Task: estimate the GGA-PBE result for caustic soda (P212121, orthorhombic).
Answer: bulk modulus B_0 23 GPa

Q: What does r²SCAN give for MnFeB (P4/mbm) (no spin)?
A: The bulk modulus B_0 is 344 GPa.

Q: What does r²SCAN+rVV10 give for thallium hexafluoroaluminate (R-3, rhombohedral)?
A: The bulk modulus B_0 is 46 GPa.

Task: estimate the r²SCAN+rVV10 result for UNiF6 (R-3, rhombohedral).
Answer: bulk modulus B_0 32 GPa

Q: What does r²SCAN give for Ti3Pd3GeP2 (P-62m)?
A: The bulk modulus B_0 is 176 GPa.

Task: estimate the r²SCAN+rVV10 result for CuKSb2TeSe3 (Cmcm, orthorhombic).
Answer: bulk modulus B_0 42 GPa

Q: What does r²SCAN give for CoScSi (P63/mmc, hexagonal)?
A: The bulk modulus B_0 is 123 GPa.

Q: What does GGA-PBE give for Zr2Zn (I4/mmm)?
A: The bulk modulus B_0 is 98 GPa.

Task: estimate the r²SCAN result for ZnK2Ge3 (P6/mmm, hexagonal) (spin-paired calculation).
Answer: bulk modulus B_0 34 GPa

Q: What does r²SCAN give for scandium orthoniobate (P21/c, monoclinic)?
A: The bulk modulus B_0 is 204 GPa.

Q: What does r²SCAN give for thallium cadmium trichloride (Pnma, orthorhombic)?
A: The bulk modulus B_0 is 25 GPa.

In the lab, FeBO3 (trigonal, R-3c) shows a bulk modulus of 223.5 GPa (298 K, adiabatic, Hill average of single-crystal stiffnesses, Brillouin scattering).
Q: What does r²SCAN+U give for ferric borate (Pnma, orthorhombic)?
A: The bulk modulus B_0 is 186 GPa.

Task: estimate the r²SCAN result for IrSbTe (P213, cubic).
Answer: bulk modulus B_0 133 GPa

Task: estimate the r²SCAN result for SrFe2Si2 (I4/mmm).
Answer: bulk modulus B_0 56 GPa

Q: What does r²SCAN give for CmAu2Ge2 (P21/m, monoclinic)?
A: The bulk modulus B_0 is 100 GPa.

Q: What does r²SCAN give for BeOs3LaB (P63/mmc, hexagonal)?
A: The bulk modulus B_0 is 222 GPa.